Na3Cu2SbO6 (space group C2/m) by DFT (PBEsol) (remark: not the ground state) → theoretical gap between the highest occupied and lowest unoccupied levels 0.146 eV
Mn2SnS6 (space group C2/m), neutral vacant sulfur site (VS) (next to 1 Mn and 2 Sn), pure-element reservoirs, 27-atom supercell by DFT (LDA) (remark: doubtful: it includes the strain energy of another functional's geometry) → energy of formation 1.5 eV
Ti5In2Bi (space group I4/mmm), silver-on-indium substitution (AgIn), 1/8 substitution by r2SCAN+SOC (remark: doubtful: it includes the strain energy of another functional's geometry) → substitutional energy 0.8 eV
LaCo2SiN (space group Cmcm) by DFT (PBEsol) → formation energy -0.8 eV/atom